According to r²SCAN, the 121Sb Mössbauer spectrum of AlO4Sb (space group I4_1md, #109) has an isomer shift (IS) at the Sb site relative to InSb of 8.54 mm/s, an antimony nuclear quadrupole coupling e²Qq of 2.60 mm/s, a Sb-site V_zz of -5.92 ×10²¹ V/m² and an asymmetry parameter of the electric field gradient at Sb of 0.84. At the r²SCAN level, the 121Sb Mössbauer spectrum of BiC2SbSc4 (space group P-6m2, #187) shows an isomer shift (IS) at the Sb site relative to InSb of -0.55 mm/s, an antimony nuclear quadrupole coupling e²Qq of 14.87 mm/s, a Sb-site V_zz of -33.9 ×10²¹ V/m² and an asymmetry parameter of the electric field gradient at Sb of 0.00. According to r2SCAN+rVV10, the 121Sb Mössbauer spectrum of CF6NS3Sb (space group P-1, #2) has an isomer shift (IS) at the Sb site relative to InSb of 9.92 mm/s, an antimony nuclear quadrupole coupling e²Qq of -1.29 mm/s, a Sb-site V_zz of 2.94 ×10²¹ V/m² and an asymmetry parameter of the electric field gradient at Sb of 0.74. According to r2SCAN+rVV10, the 121Sb Mössbauer spectrum of AuGeSb (space group C2) has an isomer shift (IS) at the Sb site relative to InSb of -0.47 mm/s, an antimony nuclear quadrupole coupling e²Qq of -4.64 mm/s, a Sb-site V_zz of 10.6 ×10²¹ V/m² and an asymmetry parameter of the electric field gradient at Sb of 0.31. At the r2SCAN+rVV10 level, the 121Sb Mössbauer spectrum of Ag2AsRb4Sb (space group Amm2, #38) shows an isomer shift (IS) at the Sb site relative to InSb of 1.16 mm/s, an antimony nuclear quadrupole coupling e²Qq of 4.30 mm/s, a Sb-site V_zz of -9.80 ×10²¹ V/m² and an asymmetry parameter of the electric field gradient at Sb of 0.44. At the r²SCAN level, the 121Sb Mössbauer spectrum of MnO4Sb (space group Cmmm, #65) shows an isomer shift (IS) at the Sb site relative to InSb of 7.96 mm/s, an antimony nuclear quadrupole coupling e²Qq of 3.30 mm/s, a Sb-site V_zz of -7.53 ×10²¹ V/m² and an asymmetry parameter of the electric field gradient at Sb of 0.21. At the r²SCAN level, the 121Sb Mössbauer spectrum of MnSb2Ti5 (space group I4/mcm, #140) shows an isomer shift (IS) at the Sb site relative to InSb of 2.08 mm/s, an antimony nuclear quadrupole coupling e²Qq of -5.90 mm/s, a Sb-site V_zz of 13.5 ×10²¹ V/m² and an asymmetry parameter of the electric field gradient at Sb of 0.93. At the r2SCAN+rVV10 level, the 121Sb Mössbauer spectrum of NpSb (space group P4/mmm, #123) shows an isomer shift (IS) at the Sb site relative to InSb of 0.43 mm/s, an antimony nuclear quadrupole coupling e²Qq of -9.85 mm/s, a Sb-site V_zz of 22.5 ×10²¹ V/m² and an asymmetry parameter of the electric field gradient at Sb of 0.10. At the r²SCAN level, the 121Sb Mössbauer spectrum of Ba4SnSb (space group I41/amd) shows an isomer shift (IS) at the Sb site relative to InSb of 1.29 mm/s, an antimony nuclear quadrupole coupling e²Qq of 0.16 mm/s, a Sb-site V_zz of -0.36 ×10²¹ V/m² and an asymmetry parameter of the electric field gradient at Sb of 0.00. According to r²SCAN, the 121Sb Mössbauer spectrum of Pd6CuSb (space group P4/mmm) has an isomer shift (IS) at the Sb site relative to InSb of 0.91 mm/s, an antimony nuclear quadrupole coupling e²Qq of 0.96 mm/s, a Sb-site V_zz of -2.20 ×10²¹ V/m² and an asymmetry parameter of the electric field gradient at Sb of 0.00. At the r2SCAN+rVV10 level, the 121Sb Mössbauer spectrum of Ca2La2Sb2N (space group I4/mmm) shows an isomer shift (IS) at the Sb site relative to InSb of 1.62 mm/s, an antimony nuclear quadrupole coupling e²Qq of 1.02 mm/s, a Sb-site V_zz of -2.34 ×10²¹ V/m² and an asymmetry parameter of the electric field gradient at Sb of 0.00. At the r²SCAN level, the 121Sb Mössbauer spectrum of HfSbZr (space group I4/mmm, #139) shows an isomer shift (IS) at the Sb site relative to InSb of 2.64 mm/s, an antimony nuclear quadrupole coupling e²Qq of 1.30 mm/s, a Sb-site V_zz of -2.97 ×10²¹ V/m² and an asymmetry parameter of the electric field gradient at Sb of 0.00. According to r2SCAN+rVV10, the 121Sb Mössbauer spectrum of GaGeSb (space group P-3m1) has an isomer shift (IS) at the Sb site relative to InSb of 0.63 mm/s, an antimony nuclear quadrupole coupling e²Qq of -8.24 mm/s, a Sb-site V_zz of 18.8 ×10²¹ V/m² and an asymmetry parameter of the electric field gradient at Sb of 0.00. According to r2SCAN+rVV10, the 121Sb Mössbauer spectrum of Mn3SbTe3 (space group P63/m) has an isomer shift (IS) at the Sb site relative to InSb of -1.90 mm/s and an antimony nuclear quadrupole coupling e²Qq of 0.22 mm/s. According to r²SCAN, the 121Sb Mössbauer spectrum of AsNi4Sb (space group Imma, #74) has an isomer shift (IS) at the Sb site relative to InSb of 0.94 mm/s, an antimony nuclear quadrupole coupling e²Qq of -7.57 mm/s, a Sb-site V_zz of 17.3 ×10²¹ V/m² and an asymmetry parameter of the electric field gradient at Sb of 0.49. According to r2SCAN+rVV10, the 121Sb Mössbauer spectrum of AgCa2Sb (space group Fm-3m, #225) has an isomer shift (IS) at the Sb site relative to InSb of 0.74 mm/s and an antimony nuclear quadrupole coupling e²Qq of 0.00 mm/s. According to r2SCAN+rVV10, the 121Sb Mössbauer spectrum of Ba6I5Sb (space group C2/m, #12) has an isomer shift (IS) at the Sb site relative to InSb of 1.10 mm/s, an antimony nuclear quadrupole coupling e²Qq of -0.24 mm/s, a Sb-site V_zz of 0.56 ×10²¹ V/m² and an asymmetry parameter of the electric field gradient at Sb of 0.35. According to r2SCAN+rVV10, the 121Sb Mössbauer spectrum of HPbRb2Sb (space group P2_1/m, #11) has an isomer shift (IS) at the Sb site relative to InSb of -0.24 mm/s, an antimony nuclear quadrupole coupling e²Qq of 8.64 mm/s, a Sb-site V_zz of -19.7 ×10²¹ V/m² and an asymmetry parameter of the electric field gradient at Sb of 0.32. At the r²SCAN level, the 121Sb Mössbauer spectrum of SbSnV (space group Fddd, #70) shows an isomer shift (IS) at the Sb site relative to InSb of -0.54 mm/s, an antimony nuclear quadrupole coupling e²Qq of 10.04 mm/s, a Sb-site V_zz of -22.9 ×10²¹ V/m² and an asymmetry parameter of the electric field gradient at Sb of 0.38. According to r2SCAN+rVV10, the 121Sb Mössbauer spectrum of Ca2PRb2Sb (space group P4mm, #99) has an isomer shift (IS) at the Sb site relative to InSb of 1.41 mm/s, an antimony nuclear quadrupole coupling e²Qq of -3.17 mm/s, a Sb-site V_zz of 7.22 ×10²¹ V/m² and an asymmetry parameter of the electric field gradient at Sb of 0.00. According to r2SCAN+rVV10, the 121Sb Mössbauer spectrum of Fr2LiSbAt6 (space group Fm-3m) has an isomer shift (IS) at the Sb site relative to InSb of -7.63 mm/s and an antimony nuclear quadrupole coupling e²Qq of 0.00 mm/s. According to r2SCAN+rVV10, the 121Sb Mössbauer spectrum of O8S2Sb (space group P-3m1, #164) has an isomer shift (IS) at the Sb site relative to InSb of -3.26 mm/s, an antimony nuclear quadrupole coupling e²Qq of -2.57 mm/s, a Sb-site V_zz of 5.87 ×10²¹ V/m² and an asymmetry parameter of the electric field gradient at Sb of 0.00. According to r2SCAN+rVV10, the 121Sb Mössbauer spectrum of Ra2CdSb2 (space group Ibam) has an isomer shift (IS) at the Sb site relative to InSb of 0.83 mm/s, an antimony nuclear quadrupole coupling e²Qq of 6.55 mm/s, a Sb-site V_zz of -14.9 ×10²¹ V/m² and an asymmetry parameter of the electric field gradient at Sb of 0.31. According to r²SCAN, the 121Sb Mössbauer spectrum of Pt5InSb (space group P4/mmm) has an isomer shift (IS) at the Sb site relative to InSb of 3.06 mm/s, an antimony nuclear quadrupole coupling e²Qq of 0.57 mm/s, a Sb-site V_zz of -1.31 ×10²¹ V/m² and an asymmetry parameter of the electric field gradient at Sb of 0.00. According to r2SCAN+rVV10, the 121Sb Mössbauer spectrum of InSbSn (space group P6_3mc, #186) has an isomer shift (IS) at the Sb site relative to InSb of -0.97 mm/s, an antimony nuclear quadrupole coupling e²Qq of -0.50 mm/s, a Sb-site V_zz of 1.13 ×10²¹ V/m² and an asymmetry parameter of the electric field gradient at Sb of 0.00. At the r²SCAN level, the 121Sb Mössbauer spectrum of BaFe4O12Sb2 (space group I4/m, #87) shows an isomer shift (IS) at the Sb site relative to InSb of 7.80 mm/s, an antimony nuclear quadrupole coupling e²Qq of -2.04 mm/s, a Sb-site V_zz of 4.65 ×10²¹ V/m² and an asymmetry parameter of the electric field gradient at Sb of 0.26. According to r²SCAN, the 121Sb Mössbauer spectrum of Heusler MnPd2Sb (space group Fm-3m, #225) has an isomer shift (IS) at the Sb site relative to InSb of 1.29 mm/s and an antimony nuclear quadrupole coupling e²Qq of 0.00 mm/s. At the r2SCAN+rVV10 level, the 121Sb Mössbauer spectrum of Cl2Cs5SbSe4 (space group Amm2, #38) shows an isomer shift (IS) at the Sb site relative to InSb of 1.86 mm/s, an antimony nuclear quadrupole coupling e²Qq of -1.36 mm/s, a Sb-site V_zz of 3.11 ×10²¹ V/m² and an asymmetry parameter of the electric field gradient at Sb of 0.62. At the r²SCAN level, the 121Sb Mössbauer spectrum of Ba2SbSn8 (space group P-1, #2) shows an isomer shift (IS) at the Sb site relative to InSb of -2.24 mm/s, an antimony nuclear quadrupole coupling e²Qq of 11.88 mm/s, a Sb-site V_zz of -27.1 ×10²¹ V/m² and an asymmetry parameter of the electric field gradient at Sb of 0.29. According to r2SCAN+rVV10, the 121Sb Mössbauer spectrum of Sb2SeTe3Y6 (space group C2/m, #12) has an isomer shift (IS) at the Sb site relative to InSb of 1.72 mm/s, an antimony nuclear quadrupole coupling e²Qq of 0.63 mm/s, a Sb-site V_zz of 1.45 ×10²¹ V/m² and an asymmetry parameter of the electric field gradient at Sb of 0.99. According to r2SCAN+rVV10, the 121Sb Mössbauer spectrum of Ra3S8Sb2 (space group P-3m1, #164) has an isomer shift (IS) at the Sb site relative to InSb of 2.94 mm/s, an antimony nuclear quadrupole coupling e²Qq of 0.20 mm/s, a Sb-site V_zz of -0.45 ×10²¹ V/m² and an asymmetry parameter of the electric field gradient at Sb of 0.00. At the r2SCAN+rVV10 level, the 121Sb Mössbauer spectrum of SrAl2Sb2 (space group R-3m) shows an isomer shift (IS) at the Sb site relative to InSb of 1.42 mm/s, an antimony nuclear quadrupole coupling e²Qq of 4.41 mm/s, a Sb-site V_zz of -10.1 ×10²¹ V/m² and an asymmetry parameter of the electric field gradient at Sb of 0.00.